First-principles data

crystal & symmetry & theory & result \\
\hline
RuV$_2$C & No. 194 & DFT-r2SCAN & shear modulus 87 GPa; Young's modulus 237 GPa \\
chalcopyrite MgSiAs$_2$ & No. 122 & AMSET without the carriers' screening of phonons (r2SCAN's bands fitted to HSE06's, with spin-orbit coupling) & share of polar phonons in the pure crystal's scattering of electrons at 900 K 92 %; ratio of the best axis's peak power factor with electrons at 900 K by AMSET to the worst axis's at that doping 1.5; peak power factor with electrons at 900 K by AMSET along the best axis 36.0 μW/(cm K²); conductivity with 10¹⁹ electrons per cm³ at 900 K by AMSET 88 S/cm; mobility with 10¹⁹ electrons per cm³ at 900 K by AMSET 55 cm²/(V s) \\
V$_2$Ga$_4$O$_9$ & No. 165 & r2SCAN+U & free path beyond which half of the heat is carried at 300 K by the Boltzmann equation in r2SCAN+U 22.0 nm; share of the heat-carrying phonons' scattering that is by four-phonon collisions at 300 K by the Boltzmann equation in r2SCAN+U 5.1 % \\
In$_3$AsS$_3$(11$\bar{2}$3) & No. 160 & r2SCAN+rVV10 & surface energy 0.31 J/m² \\
PtCuSbS$_3$ & No. 19 & DFT-r2SCAN & electronic permittivity by r2SCAN 18.17 \\
ilmenite-type SnMnO$_3$ & No. 148 & Meep, on r2SCAN with the gap of HSE06 & wire-grid extinction ratio at 365 nm 0.7 dB; wire-grid transmittance at 365 nm 94 % \\
Pb$_2$TeSe & No. 166 & AMSET without the carriers' screening of phonons (r2SCAN's bands fitted to HSE06's, with spin-orbit coupling) & mobility with 10¹⁹ electrons per cm³ at 900 K by AMSET 124 cm²/(V s) \\
Mg2HfO4 & C2/m & Boltzmann equation in r2SCAN & share of the lattice thermal conductivity that is tunnelling between modes at 300 K by the Boltzmann equation in r2SCAN 2.25 %; ratio of the best direction's lattice thermal conductivity to the worst's at 300 K by the Boltzmann equation in r2SCAN 1.92; lattice thermal conductivity in its worst direction at 300 K by the Boltzmann equation in r2SCAN 8.99 W/(m K); mean width of the phonons, as a share of their frequency, at 300 K by the Boltzmann equation in r2SCAN 1.93 %; mean lattice thermal conductivity in r2SCAN at 300 K 13.5 W/(m K) \\